Computed values

tetragonal Cu4NiPt5(110) [P4/mmm], 5.8 Å film
functional: DFT (PBEsol)
avg. NN distance r_NN: 2.582 Å
distance between the top and bottom atomic planes of the slab: 3.839 Å
shortest interatomic distance: 2.533 Å

Bi4In2Ba3, (010)-oriented slab, about 7 Å thick (on the ordered crystal's own axes), with Tl for the outermost In
functional: DFT (PBEsol)
avg. NN distance r_NN: 3.137 Å
vertical distance between the top and bottom atoms: 5.607 Å
distance from a substituted site to the nearest host atom in the film: 3.125 Å

tetragonal Ta5Ti2(100) [I4/mmm], 6.5 Å film
functional: DFT (r2SCAN)
avg. NN distance r_NN: 2.771 Å
shortest interatomic distance: 2.735 Å

W4Ti3, (0001)-oriented slab, about 13 Å thick ({111} on the underlying cubic axes), with Ta for the outermost W
functional: DFT (PBEsol)
avg. NN distance r_NN: 2.660 Å
vertical distance between the top and bottom atoms: 11.55 Å
distance from a substituted site to the nearest host atom in the film: 2.600 Å

CrZn4, (110) film, about 13 Å thick ({210} on the underlying cubic axes), with Cu for the outermost Zn
functional: DFT (PBEsol)
avg. NN distance r_NN: 2.547 Å
vertical distance between the top and bottom atoms: 11.14 Å
distance from a substituted site to the nearest host atom in the film: 2.415 Å

monoclinic SnGaBa2As(100) [P21/m], 7.5 Å film
functional: DFT (r2SCAN)
avg. NN distance r_NN: 2.817 Å
distance between the top and bottom atomic planes of the slab: 5.396 Å
shortest interatomic distance: 2.407 Å

rhombohedral Al2Mn2V3(10-11) [R-3m], 7.0 Å film
functional: DFT (PBEsol)
avg. NN distance r_NN: 2.379 Å
distance between the top and bottom atomic planes of the slab: 6.412 Å
shortest interatomic distance: 2.302 Å

orthorhombic AlInN2(010) [Pna21], 10.0 Å film
functional: hybrid DFT (HSE06)
avg. NN distance r_NN: 1.911 Å
distance between the top and bottom atomic planes of the slab: 8.546 Å
shortest interatomic distance: 1.778 Å